First-principles data

Calculations on Ca2Zn2SeTe3 [Cm] with HSE06 (remark: doubtful: it includes the strain energy of another functional's geometry) yield a formation energy of -1.15 eV per atom.
Calculations on Li7NaO4 [Imm2, #44] with PBEsol yield a mean electron effective mass of 0.52 electron masses.
With BLYP, we obtain for Na2H2I3Br [Fmm2, #42] (remark: doubtful) a hole mass (harmonic mean over directions) of 0.727 m_e.
Calculations on SO2 [P212121] (at 2 GPa) with r2SCAN+D3(BJ) yield a lowest optical phonon at the zone centre (negative if imaginary) of 72.79 cm⁻¹.
Calculations on Bi5SbO8S [P1, #1] with PBEsol yield a static dielectric constant of 36.8.
Calculations on PdPtCo2Si2 [P4mm, #99] with vdW-DF3-opt1 yield a density of states within about 0.2 eV of the Fermi level of 0.748 states/eV per atom.
With DD-RSH-CAM, we obtain for NiMg3O4 [Pm-3m, #221] ([110] axis strained uniaxially by -1.5%) a net magnetic moment of 0.00 μB per atom.
Calculations on In2Ba [P6/mmm, #191] with HSE06 yield a density of states within about 0.2 eV of the Fermi level of 0.483 states/eV per atom, a mean Fermi velocity of 5.027 10⁵ m/s, a shear modulus (Hill average) of 21.31 GPa, a Young's modulus (Hill average) of 52.08 GPa, an elastic constant C11 of 76.59 GPa and an elastic constant C12 of 23.37 GPa.
With LDA, we obtain for V2TiSiC4 [P3m1] a density of states within about 0.2 eV of the Fermi level of 0.540 states/eV per atom.
With PET-MAD-S 1.6 (machine-learned potential), we obtain for ZnCu2GeSe2STe [P1, #1] a shear modulus (Hill average) of 28.04 GPa, a Young's modulus (Hill average) of 73.22 GPa, a highest zone-centre vibration of the computed cell of 302.6 cm⁻¹, an energy of mixing from Cu2ZnGeS3Te and Cu2ZnGeSe3Te in the Cm structure of 3.118 meV/atom, a Poisson's ratio (Hill average) of 0.306 and a longitudinal speed of sound in a polycrystal of 4.289 km/s.
Calculations on V3WN4 [Pmm2, #25] with PBEsol yield a formation energy of -1.18 eV per atom.
With r²SCAN, we obtain for Cu2ScYO4 [P-3m1, #164] (remark: doubtful: two programs disagree under PBEsol) a hole mass (harmonic mean over directions) of 4.672 m_e.
Calculations on RbGeSbBr6 [P312] with DD-PBE0 yield a calculated smallest direct gap of 4.238 eV.
With SevenNet-l3i5 (machine-learned potential), we obtain for GaCoRe2 [F-43m, #216] (remark: without LO-TO splitting) a highest zone-center phonon frequency of 179 cm⁻¹.
With r²SCAN, we obtain for AgRbTe [P-6m2, #187] a mean electron effective mass of 0.10 electron masses.
With PET-MAD-S 1.6 (machine-learned potential), we obtain for Cu4PtTi [F-43m, #216] a shear modulus (Hill average) of 72.83 GPa, a Young's modulus (Hill average) of 189.6 GPa, an elastic constant C11 of 255.0 GPa, an elastic constant C12 of 111.2 GPa, an elastic constant C44 of 73.46 GPa and a Poisson's ratio (Hill average) of 0.301.